When the (101) face of In4Ba9 [I4/m] (16.2 Å thin film) is calculated with r²SCAN, the DOS within ~0.2 eV of EF is 1.046 states/eV per atom.
We ran LDA on the (100) surface of USiS [P4/nmm] (9.3 Å film) and found that its DOS within ~0.2 eV of EF is 2.009 states/eV per atom, its spin polarization near EF is 60.49 % and its maximum spin magnetic moment on a single atom is 1.722 μB.
We ran GAM on a (0001)-oriented film of Fe2Ru2V3 (film thickness ~12 Å, plane indexed on the ordered lattice, Cu replacing the outermost Fe atoms) (remark: doubtful) and found that its DOS within ~0.2 eV of EF is 0.963 states/eV per atom, its spin polarization near EF is -23.79 % and its maximum spin magnetic moment on a single atom is 2.420 μB.
We ran rVV10 on the (010) face of CoPuC2 [Amm2] (6.7 Å thin film) (remark: doubtful) and found that its DOS within ~0.2 eV of EF is 1.466 states/eV per atom, its spin polarization near EF is 89.68 % and its maximum spin magnetic moment on a single atom is 4.787 μB.
We ran vdW-DF2 on the (001) face of Pd8Ir [I4/mmm] (7.7 Å thin film) and found that its DOS within ~0.2 eV of EF is 1.997 states/eV per atom.
We ran GGA-PBEsol on the (11-20) surface of Mn3N [P-6m2] (6.4 Å film) (remark: doubtful) and found that its DOS within ~0.2 eV of EF is 0.863 states/eV per atom, its spin polarization near EF is 17.65 % and its maximum spin magnetic moment on a single atom is 2.615 μB.
When the (110) face of AgRuScY [P4mm] (9.3 Å thin film) is calculated with HSE (remark: doubtful), the DOS within ~0.2 eV of EF is 0.578 states/eV per atom.
When a sheet of NbPtS2Se2 [Pm] (2 layers) is calculated with r²SCAN+D3(BJ)+SOC, the DOS within ~0.2 eV of EF is 0.527 states/eV per atom.
We ran GGA-PBEsol on the (10-10) face of GaIrFe [P-62m] (10.3 Å thin film) and found that its DOS within ~0.2 eV of EF is 0.862 states/eV per atom, its spin polarization near EF is -29.32 % and its maximum spin magnetic moment on a single atom is 2.821 μB.
When Ti2WB2 [P4/mbm] is calculated with r²SCAN+D3(BJ)-ATM, the DOS within ~0.2 eV of EF is 0.428 states/eV per atom.
We ran r²SCAN on the (010) face of CuAl [P2_1/m] (6.0 Å thin film) and found that its DOS within ~0.2 eV of EF is 0.432 states/eV per atom.
When AlHf2N MAX phase [P6_3/mmc] is calculated with HSEsol, the DOS within ~0.2 eV of EF is 0.289 states/eV per atom.
We ran r²SCAN+rVV10 on Zr2N [I4_1/amd] and found that its DOS within ~0.2 eV of EF is 0.402 states/eV per atom.
We ran TM on ZrNi2Ge2 [P4/nmm] and found that its DOS within ~0.2 eV of EF is 0.507 states/eV per atom.
We ran BEEF-vdW on the (010) face of Cu3Ba2O5 [Immm] (3.9 Å thin film) and found that its DOS within ~0.2 eV of EF is 0.289 states/eV per atom.
We ran MGGAC on the (101) face of PtTa [P4/mmm] (18.4 Å thin film) and found that its DOS within ~0.2 eV of EF is 0.683 states/eV per atom.